| Formula | Space group | System | Functional | Remark | ΔE<sub>f</sub> [eV] |
|---|---|---|---|---|---|
| Cd2TiSnO6 | R3 | neutral Cd vacancy (site 1 of 2), 40-atom cell, from the pure elements | LAK | doubtful: it includes the strain energy of another functional's geometry | 6.20 |
| Bi<sub>2</sub>Sb<sub>2</sub>SeTe<sub>5</sub> | Cm | neutral Bi-on-Sb antisite defect (next to 6 Te), 30-atom cell, from the pure elements | r²SCAN+D3(BJ) | - | -0.33 |
| Ti<sub>3</sub>PbO<sub>8</sub> | Cmmm | neutral O vacancy defect (next to 1 Pb and 2 Ti), 24-atom cell, from the pure elements | GGA-PBEsol | - | 1.58 |
| Mg2AsBr | R3m | neutral Br vacancy, 28-atom cell, from the pure elements | MACE-MPA-0 (machine-learned potential) | - | 3.18 |